{"compound": "Y3MoO6", "space_group": "R-3", "method": "r²SCAN+U", "single-axis rms displacement u_rms (Y, 298 K) [Å]": 0.064, "single-axis rms displacement u_rms (Mo, 298 K) [Å]": 0.059, "single-axis rms displacement u_rms (O, 298 K) [Å]": 0.077}
{"compound": "manganese orthotitanate (Mn2TiO4)", "space_group": "P4322, no. 95", "method": "r²SCAN+U", "single-axis rms displacement u_rms (Mn, 298 K) [Å]": 0.083, "single-axis rms displacement u_rms (Ti, 298 K) [Å]": 0.073, "single-axis rms displacement u_rms (O, 298 K) [Å]": 0.080}
{"compound": "SrCaP2", "space_group": "P-62m", "method": "r²SCAN+rVV10", "single-axis rms displacement u_rms (Sr, 298 K) [Å]": 0.090, "single-axis rms displacement u_rms (Ca, 298 K) [Å]": 0.092, "single-axis rms displacement u_rms (P, 298 K) [Å]": 0.092}
{"compound": "Cs2HAsO4·2H2O", "space_group": "P21/c, no. 14", "method": "r2SCAN meta-GGA", "single-axis rms displacement u_rms (Cs, 298 K) [Å]": 0.168, "single-axis rms displacement u_rms (H, 298 K) [Å]": 0.195, "single-axis rms displacement u_rms (As, 298 K) [Å]": 0.132, "single-axis rms displacement u_rms (O, 298 K) [Å]": 0.179}
{"compound": "Na2TeBr6", "space_group": "R-3", "method": "r²SCAN+rVV10", "single-axis rms displacement u_rms (Na, 298 K) [Å]": 0.199, "single-axis rms displacement u_rms (Te, 298 K) [Å]": 0.141, "single-axis rms displacement u_rms (Br, 298 K) [Å]": 0.172}
{"compound": "Ba6TeS4", "space_group": "Cmcm, no. 63", "method": "r²SCAN+rVV10", "single-axis rms displacement u_rms (Ba, 298 K) [Å]": 0.111, "single-axis rms displacement u_rms (Te, 298 K) [Å]": 0.130, "single-axis rms displacement u_rms (S, 298 K) [Å]": 0.111}
{"compound": "ZrTi2Ga4", "space_group": "I4/mmm, no. 139", "method": "r2SCAN meta-GGA", "single-axis rms displacement u_rms (Zr, 298 K) [Å]": 0.078, "single-axis rms displacement u_rms (Ti, 298 K) [Å]": 0.070, "single-axis rms displacement u_rms (Ga, 298 K) [Å]": 0.083}
{"compound": "SiAsTe3", "space_group": "R-3, no. 148", "method": "r²SCAN+rVV10", "single-axis rms displacement u_rms (Si, 298 K) [Å]": 0.131, "single-axis rms displacement u_rms (As, 298 K) [Å]": 0.155, "single-axis rms displacement u_rms (Te, 298 K) [Å]": 0.134}
{"compound": "BaAl2Te4", "space_group": "P4/nbm, no. 125", "method": "r²SCAN+rVV10", "single-axis rms displacement u_rms (Ba, 298 K) [Å]": 0.131, "single-axis rms displacement u_rms (Al, 298 K) [Å]": 0.117, "single-axis rms displacement u_rms (Te, 298 K) [Å]": 0.118}
{"compound": "Na3ScCl6", "space_group": "P21/c, no. 14", "method": "r2SCAN meta-GGA", "single-axis rms displacement u_rms (Na, 298 K) [Å]": 0.188, "single-axis rms displacement u_rms (Sc, 298 K) [Å]": 0.120, "single-axis rms displacement u_rms (Cl, 298 K) [Å]": 0.159}
{"compound": "Ba6Ca2RuIr3O18", "space_group": "Cm, no. 8", "method": "r2SCAN meta-GGA", "single-axis rms displacement u_rms (Ba, 298 K) [Å]": 0.103, "single-axis rms displacement u_rms (Ca, 298 K) [Å]": 0.074, "single-axis rms displacement u_rms (Ru, 298 K) [Å]": 0.070, "single-axis rms displacement u_rms (Ir, 298 K) [Å]": 0.068, "single-axis rms displacement u_rms (O, 298 K) [Å]": 0.108}
{"compound": "Nd3SbO7", "space_group": "Cmcm", "method": "r2SCAN meta-GGA", "single-axis rms displacement u_rms (Nd, 298 K) [Å]": 0.079, "single-axis rms displacement u_rms (Sb, 298 K) [Å]": 0.053, "single-axis rms displacement u_rms (O, 298 K) [Å]": 0.086}
{"compound": "BaGd2S4", "space_group": "Pnma, no. 62", "method": "r²SCAN+rVV10", "single-axis rms displacement u_rms (Ba, 298 K) [Å]": 0.093, "single-axis rms displacement u_rms (Gd, 298 K) [Å]": 0.086, "single-axis rms displacement u_rms (S, 298 K) [Å]": 0.092}
{"compound": "Sc2Zr3Fe2", "space_group": "C2/m, no. 12", "method": "r2SCAN meta-GGA", "single-axis rms displacement u_rms (Sc, 298 K) [Å]": 0.094, "single-axis rms displacement u_rms (Zr, 298 K) [Å]": 0.087, "single-axis rms displacement u_rms (Fe, 298 K) [Å]": 0.096}
{"compound": "layered perovskite K2MgF4", "method": "r2SCAN meta-GGA", "single-axis rms displacement u_rms (K, 298 K) [Å]": 0.114, "single-axis rms displacement u_rms (Mg, 298 K) [Å]": 0.083, "single-axis rms displacement u_rms (F, 298 K) [Å]": 0.114}
{"compound": "GdCoGa2", "space_group": "Cmmm", "method": "r2SCAN meta-GGA", "single-axis rms displacement u_rms (Gd, 298 K) [Å]": 0.089, "single-axis rms displacement u_rms (Co, 298 K) [Å]": 0.083, "single-axis rms displacement u_rms (Ga, 298 K) [Å]": 0.087}
{"compound": "RbGa3(SeO3)2F6", "space_group": "P63mc, no. 186", "method": "r2SCAN meta-GGA", "single-axis rms displacement u_rms (Rb, 298 K) [Å]": 0.210, "single-axis rms displacement u_rms (Ga, 298 K) [Å]": 0.089, "single-axis rms displacement u_rms (Se, 298 K) [Å]": 0.093, "single-axis rms displacement u_rms (O, 298 K) [Å]": 0.118, "single-axis rms displacement u_rms (F, 298 K) [Å]": 0.118}
{"compound": "hafnium triselenide (HfSe3)", "space_group": "P21/m, no. 11", "method": "r²SCAN+rVV10", "single-axis rms displacement u_rms (Hf, 298 K) [Å]": 0.082, "single-axis rms displacement u_rms (Se, 298 K) [Å]": 0.100}
{"compound": "Ca3MoO6", "space_group": "P21/c, no. 14", "method": "r2SCAN meta-GGA", "single-axis rms displacement u_rms (Ca, 298 K) [Å]": 0.089, "single-axis rms displacement u_rms (Mo, 298 K) [Å]": 0.063, "single-axis rms displacement u_rms (O, 298 K) [Å]": 0.094}
{"compound": "Ba2Ca2P2O", "space_group": "I4/mmm", "method": "r²SCAN+rVV10", "single-axis rms displacement u_rms (Ba, 298 K) [Å]": 0.100, "single-axis rms displacement u_rms (Ca, 298 K) [Å]": 0.096, "single-axis rms displacement u_rms (P, 298 K) [Å]": 0.094, "single-axis rms displacement u_rms (O, 298 K) [Å]": 0.089}
{"compound": "Sm(SeO3)Cl", "space_group": "Pnma", "method": "r2SCAN meta-GGA", "single-axis rms displacement u_rms (Sm, 298 K) [Å]": 0.095, "single-axis rms displacement u_rms (Se, 298 K) [Å]": 0.105, "single-axis rms displacement u_rms (Cl, 298 K) [Å]": 0.167, "single-axis rms displacement u_rms (O, 298 K) [Å]": 0.134}
{"compound": "MgAu2F8", "space_group": "P21/c, no. 14", "method": "r2SCAN meta-GGA", "single-axis rms displacement u_rms (Mg, 298 K) [Å]": 0.109, "single-axis rms displacement u_rms (Au, 298 K) [Å]": 0.105, "single-axis rms displacement u_rms (F, 298 K) [Å]": 0.141}
{"compound": "Cu", "space_group": "Fm-3m", "method": "r2SCAN meta-GGA", "single-axis rms displacement u_rms (Cu, 298 K) [Å]": 0.079}
{"compound": "fergusonite LaNbO4", "space_group": "C2/c", "method": "r2SCAN meta-GGA", "single-axis rms displacement u_rms (La, 298 K) [Å]": 0.076, "single-axis rms displacement u_rms (Nb, 298 K) [Å]": 0.077, "single-axis rms displacement u_rms (O, 298 K) [Å]": 0.099}